Crystal	Symmetry	Case	Theory	Remark	Result
Ba2AuIn4Ge3	P-4m2	neutral Ge vacancy (4-fold site), 30-atom cell	hybrid DFT (HSE06)	-	density of states within about 0.4 eV of the Fermi energy 0.330 states/eV per atom
Cl2O4Sr	Ccce, #68	ultrathin sheet, 2L	HSEsol	-	CBM depth below vacuum 1.12 eV
(0001) Fe3Ni surface	R-3m, #166	6.5 Å thick	r2SCAN+rVV10	-	density of states within about 0.2 eV of the Fermi energy 0.600 states/eV per atom; spin polarisation in the vicinity of the Fermi level -61.42 %; largest local spin magnetic moment μ_spin 3.136 μ_B
(010) F3N2OSr6 surface	C2/m, #12	11.1 Å thick	DFT-PBEsol	-	work function Φ 2.71 eV
CoPd	-	(10-10)-oriented slab, ~9 Å slab cut parallel to the {211} planes of the cubic parent structure	DFT (r2SCAN)	-	density of states within about 0.2 eV of the Fermi energy 1.025 states/eV per atom; spin polarisation in the vicinity of the Fermi level -63.68 %; largest local spin magnetic moment μ_spin 2.084 μ_B
Ca2Pt4SnZn3	P-4m2, #115	neutral Zn vacancy (8-fold site), periodic cell with 30 atoms	DFT (r2SCAN)	-	average outward relaxation of the first-neighbor shell around the defect 0.008 Å; largest host-atom relaxation distance 0.140 Å
As2Cs2LiNa3	Pm, #6	Pb substitutional on Na (next to 3 As, 1 Li and 2 Na), substitution level 1/12	DFT (r2SCAN)	doubtful: the moment doesn't fit the electron count, so bands are partly filled on this k-mesh	theoretical widest band gap in the vicinity of the Fermi level 0.648 eV; theoretical gap between the highest occupied and lowest unoccupied levels 0.000 eV
TaNi6Cu5	P2/m	(001) surface, 12.2 Å film	r2SCAN+rVV10	-	density of states within about 0.2 eV of the Fermi energy 0.581 states/eV per atom
Pt12GaSn3	P4/mmm	neutral Ga-on-Pt antisite (site 3 of 5), 32-atom cell, from the pure elements	DFT-PBEsol	-	E_form 0.77 eV
Co5GaB2	Immm	-	DFT-PBEsol	-	polycrystalline longitudinal elastic wave velocity vl 6.639 km s⁻¹; transverse elastic wave velocity in the polycrystal 3.425 km s⁻¹; elastic Debye temperature θD 538.5 K
In8N3As5	Pmm2	neutral In vacancy (site 2 of 5), 32-atom cell, from the pure elements	DFT-PBEsol	doubtful	E_form 3.25 eV
Ca2PdPtSn4	Amm2, #38	Au substitutional on Pd, substitution level 1/4	hybrid DFT (HSE06)	-	substitution energy 1.08 eV
AuInPt6	P4/mmm, #123	neutral interstitial C, 32-atom host supercell, chemical potentials taken from the elemental phases	DFT-PBEsol	doubtful	E_form 1.50 eV
(101) BaLa2O2 surface	I4/mmm, #139	12.2 Å thick	AM05	-	density of states within about 0.2 eV of the Fermi energy 0.929 states/eV per atom
Mg2O2S3Zn3	P1, #1	-	hybrid DFT (HSE06)	-	mean nearest-neighbour (NN) distance of sulfur for a coordination number of 4 2.372 Å
TiNbNi2Si4	P4mm	-	PBEsol+DMFT	-	largest screened d-shell local moment in the paramagnetic phase 0.149 μ_B; max. d-shell μ_inst 1.720 μ_B; QP mass enhancement 1.254